crystal	system	method	remark	infrared band strength per cell for out-of-plane polarisation [km/mol]
α-cristobalite SiO2(101) with 4.9 single silanols per nm²	band of the symmetric In-C stretch of CH3 bonded to In (one mode per cell) at the reacting site after the step Hf-O-H* + InMe3 → Hf-O-InMe2* + CH4 (earlier: HfCl4 binds at O-H and loses Cl as HCl, then H2O replaces the grafted group's Cl with OH, releasing HCl (three times)), 1.6 nm² cell	DFT-PBEsol	not checked against measurements; noisy force constants; the product may have lower forms	0.0